{"formula": "amorphous SiO2 surface bearing 4.1 OH groups per nm²", "case": "reaction O-H* + MoCp2H2 → O-MoH(C5H5)2* + H2 (MoCp2H2 = bis(cyclopentadienyl)dihydridomolybdenum) at a full inhibitor layer of bis(dimethylamino)dimethylsilane (bound by SiMe2(NMe2)2 + H* → SiC4H12N* + C2H7N; 2.1 per nm²), 1.45 nm² surface unit cell", "xc": "ωB97M-V//r2SCAN+rVV10", "remark": "not checked against measurements; one patch of a glass that a learned potential made; the slab has a lower form", "reaction energy (from the separated reactants to the adsorbed products) [eV]": 0.13}
{"formula": "porous organosilicate glass (SiCOH) with two methyl groups to three Si (modelled as Si27C18O45H54)", "case": "reaction Si-CH3 + H2 → Si-H + CH4 of one molecule with one Si-CH3 bond, at one 1.84 Å bond picked as typical, with the attacked Si bonded to 3 O and 1 C, and the leaving C to 3 H and 1 Si at angles of 111°, 111° and 112° to the bond", "xc": "rev-vdW-DF2 on r2SCAN+rVV10 geometries", "remark": "the same calculation in r2SCAN+rVV10 missed its lab check on reaction energies; the glass is a bond-switching model", "reaction energy (from the free gas and the empty glass, with the by-product removed to the gas, negative if favourable) [eV]": 0.00}
{"formula": "clean (110) surface of tungsten", "case": "reaction SiMe3(NMe2) → SiMe3* + NMe2* (SiMe3(NMe2) = (dimethylamino)trimethylsilane), 1.13 nm² surface unit cell", "xc": "optB88-vdW//r2SCAN+rVV10", "remark": "not checked against measurements", "reaction energy (from the separated reactants to the adsorbed products) [eV]": -2.04}
{"formula": "clean TiN(100)", "case": "reaction [C2H6N]* + Mo(PhEt)2 → [C2H6N]Mo(PhEt)* + PhEt (Mo(PhEt)2 = bis(ethylbenzene)molybdenum) at a full inhibitor layer of bis(dimethylamino)dimethylsilane (bound by SiMe2(NMe2)2 → SiC4H12N* + C2H6N*; 1.1 per nm²), less one molecule per cell,, 1.78 nm² surface unit cell", "xc": "rev-vdW-DF2//r2SCAN+rVV10", "remark": "not checked against measurements; a structure isn't fully relaxed", "reaction energy (from the separated reactants to the adsorbed products) [eV]": -1.23}
{"formula": "otherwise clean (110)-oriented Al0.5Ga0.5As surface", "case": "reaction CH3* + H* → CH4(g) (recombinative desorption) at two bonded surface atoms (Ga-CH3 and As-H), surface cell area 1.36 nm²", "xc": "rev-vdW-DF2//r2SCAN+rVV10", "remark": "not checked against measurements; one random arrangement of the alloy", "reaction energy (to the separated products) [eV]": -0.29, "reaction energy (to the adsorbed products, before desorption) [eV]": -0.44, "desorption energy of the gaseous product [eV]": 0.14}
{"formula": "surface reaction CHC(ads) → CH(ads) + C(ads) on nitrogen-covered Ru(0001) (3.9 N atoms/nm²)", "case": "1.02 nm² surface supercell", "xc": "optB88-vdW//rev-vdW-DF2", "remark": "not checked against measurements; the layer rearranges into a higher form than its reference, and a lower one may exist; the search may have missed a lower arrangement of the layer", "reaction energy (each species adsorbed separately) [eV]": 0.33}
{"formula": "dissociation of adsorbed CH3C(N)(O)N into adsorbed CH3C(O)N and N on Cu(111)", "xc": "rev-vdW-DF2", "remark": "not checked against measurements", "reaction energy (each species adsorbed separately) [eV]": -1.16}
{"formula": "scission of surface-bound CoH(PF3) into surface-bound CoH and PF3 on Co(0001)", "xc": "r2SCAN+rVV10//rev-vdW-DF2", "remark": "this method puts whole depositions too far uphill; a ligand is bound by another atom than usual", "reaction energy (each species adsorbed separately) [eV]": 0.06}
{"formula": "the reaction cyclo[C(CHCH)CHCHCHCHCH]* + O* → cyclo[C(CHC)CHCHCHCHCH]* + OH* on Mo(111)", "xc": "rev-vdW-DF2", "remark": "not checked against measurements", "reaction energy (each species adsorbed separately) [eV]": 0.04}
{"formula": "H-terminated Si(111) (one H per surface Si atom)", "case": "etch step (*Si)SiHCl2 → *SiH + SiCl2(g) (SiCl2 leaving), 1.15 nm² supercell", "xc": "HSE06-D3(BJ)//r2SCAN+rVV10 with a CCSD(T) cluster correction", "remark": "not checked against measurements", "reaction energy (to the adsorbed products, before desorption) [eV]": 1.62}
{"formula": "the reaction Al(CH3)ClI* → Al(CH3)I* + Cl* on Al-terminated Al3Ti(110)", "xc": "r2SCAN+rVV10//rev-vdW-DF2", "remark": "this method puts whole depositions too far uphill", "reaction energy (each species adsorbed separately) [eV]": 0.19}
{"formula": "hydroxyl-covered α-Al2O3(0001) surface bearing 15.3 bridging OH groups nm⁻²", "case": "reaction O-H* + O-WCl4* → (O)2WCl3* + HCl (later ligand exchange; following O-H* + WCl5 → O-WCl4* + HCl; the grafted W is bonded to one O of the surface), surface cell area 1.37 nm²", "xc": "HSE06-D3(BJ)//r2SCAN+rVV10", "remark": "not checked against measurements", "reaction energy (to the separated products) [eV]": 0.65, "reaction energy (to the separated products, at the best site found) [eV]": 0.49, "reaction energy (to the adsorbed products, before desorption) [eV]": 0.17, "desorption energy of the gaseous product [eV]": 0.48}
{"formula": "amorphous SiOₓ with x = 1.5 (modelled as Si44O66)", "case": "reaction Si-O + H2O → Si-OH + H-O of one molecule with one Si-O bond, at one 1.63 Å bond picked for a low product, with the attacked Si bonded to 4 O, and the leaving O to 2 Si at an angle of 153° to the bond", "xc": "rev-vdW-DF2 on r2SCAN+rVV10 geometries", "remark": "the same calculation in r2SCAN+rVV10 missed its lab check on reaction energies; the glass is a bond-switching model", "reaction energy (from the free gas and the empty glass, negative if favourable) [eV]": -0.33}
{"formula": "amorphous MoO3 with 4.1 OH per nm² (a model of molybdenum's native oxide)", "case": "reaction OH* + Hacac → acac* + H2O (Hacac = acetylacetone (enol)), 1.46 nm² cell", "xc": "r2SCAN+rVV10", "remark": "not checked against measurements; one patch of a glass that a learned potential made", "reaction energy (from the separated reactants to the adsorbed products) [eV]": -0.57, "reaction energy (from the separated reactants to the separated products) [eV]": 0.78, "reaction energy (from the separated reactants to the separated products, with the surface annealed) [eV]": -0.15, "desorption energy of the gaseous product [eV]": 1.36}
{"formula": "dissociation of adsorbed PF2 into adsorbed PF and F on Rh(211)", "xc": "rev-vdW-DF2", "remark": "not checked against measurements", "reaction energy (each species adsorbed separately) [eV]": -0.81}
{"formula": "Ir(111) with 1.0 O per nm² on its terrace", "case": "etch step *IrO + *O → IrO2(g) (the Ir is an adatom, and takes O from the terrace), 1.02 nm² cell", "xc": "rev-vdW-DF2//r2SCAN+rVV10", "remark": "not checked against measurements", "reaction energy (to the adsorbed products, before desorption) [eV]": 0.49}
{"formula": "a-WO3 surface (4.1 OH nm⁻²) representing the native oxide of tungsten", "case": "reaction MoO2Br2 → MoO2Br* + Br*, 1.46 nm² surface unit cell", "xc": "rev-vdW-DF2//r2SCAN+rVV10", "remark": "not checked against measurements; a structure isn't fully relaxed; one patch of a glass that a learned potential made", "reaction energy (from the separated reactants to the adsorbed products) [eV]": -0.40}
{"formula": "amorphous TiO2 with 4.1 OH per nm²", "case": "reaction [C2H5O]* + HfCl4 → Cl* + [C2H5O]HfCl3 at a full inhibitor layer of ethanol (bound by EtOH + OH* → C2H5O* + H2O; 4.1 per nm²), 1.46 nm² cell", "xc": "rev-vdW-DF2//r2SCAN+rVV10", "remark": "not checked against measurements; one patch of a glass that a learned potential made", "reaction energy (from the separated reactants to the separated products) [eV]": -0.08}
{"formula": "N(CH3)2* → CH3NCH2* + H* on the N-terminated ε-TaN(10-11) surface", "xc": "RPBE//rev-vdW-DF2", "remark": "not checked against measurements", "reaction energy (each species adsorbed separately) [eV]": -0.79}
{"formula": "reaction SiCl* → Cl* + Si* on Si-terminated Mo5Si3(110)", "xc": "r2SCAN+rVV10//rev-vdW-DF2", "remark": "not checked against measurements", "reaction energy (each species adsorbed separately) [eV]": -0.13}
{"formula": "MoSi2(10-11) surface reaction SiH2* → SiH* + H* (hexagonal crystal structure, Si-terminated slab)", "xc": "RPBE//rev-vdW-DF2", "remark": "not checked against measurements", "reaction energy (each species adsorbed separately) [eV]": -0.53}
{"formula": "the reaction COH* → CO* + H* on Co/Si-terminated CoSi(100)", "xc": "rev-vdW-DF2", "remark": "not checked against measurements", "reaction energy (each species adsorbed separately) [eV]": -1.71}
{"formula": "reaction Al(CH3CH(CH2)CH3)3* + Ni(tmeda)Cl2* → Al(CH3CH(CH2)CH3)3Cl* + Ni(tmeda)Cl* on Al/Ni-terminated NiAl(110)", "case": "tmeda: tetramethylethylenediamine", "xc": "r2SCAN+rVV10//rev-vdW-DF2", "remark": "this method puts whole depositions too far uphill", "reaction energy (each species adsorbed separately) [eV]": -0.49}
{"formula": "hydroxylated monoclinic HfO2(-111), with 2.3 terminal OH and 2.3 bridging OH per nm²", "case": "reaction O-H* + O-Hf(OH)3* → (O)2Hf(OH)2* + H2O (condensation; following O-H* + HfCl4 → O-HfCl3* + HCl and then O-HfCl3* + H2O → O-HfCl2(OH)* + HCl and then O-HfCl2(OH)* + H2O → O-HfCl(OH)2* + HCl and then O-HfCl(OH)2* + H2O → O-Hf(OH)3* + HCl; the grafted Hf is bonded to two O and one OH of the surface), 1.31 nm² cell", "xc": "RPBE//r2SCAN+rVV10", "remark": "not checked against measurements", "reaction energy (to the separated products) [eV]": 0.94, "reaction energy (to the adsorbed products, before desorption) [eV]": 0.47, "desorption energy of the gaseous product [eV]": 0.47}